Calculations on the (100) surface of rammelsbergite (NiAs2) (Pnnm) (9.5 Å film) with r2SCAN yield a γ_surf of 1.3 J m⁻².
Calculations on the (100) surface of CaAg2Ga (Pnma) (11.6 Å film) with r2SCAN yield a γ_surf of 0.9 J m⁻².
Calculations on Cu2SiS2Se (010) (Imm2, No. 44) (thickness t = 22.0 Å) with PBEsol yield a γ_surf of 0.4 J m⁻².
With BEEF-vdW, we obtain for the (111) surface of La2NiGa6 (Fm-3m) (5.1 Å film) (remark: doubtful: it includes the strain energy of another functional's geometry) a γ_surf of 1.0 J m⁻².
With r2SCAN, we obtain for the (010) surface of TlI3 (Pnma) (6.2 Å film) a γ_surf of 0.1 J m⁻².
Calculations on NiPt4V5 (101) (P4/mmm, No. 123) (thickness t = 5.3 Å) with HSE06 (remark: doubtful: it includes the strain energy of another functional's geometry) yield a γ_surf of 2.4 J m⁻².
With r2SCAN+D3(BJ), we obtain for the (10-10) facet of HfN (hafnium nitride) (P63/mmc, No. 194) (thickness t = 13.5 Å) (remark: doubtful: it includes the strain energy of another functional's geometry) a γ_surf of 2.6 J m⁻².
With LDA, we obtain for SnSe3 (100) (P21/m, No. 11) (thickness t = 11.1 Å) (remark: doubtful: it includes the strain energy of another functional's geometry) a γ_surf of 0.3 J m⁻².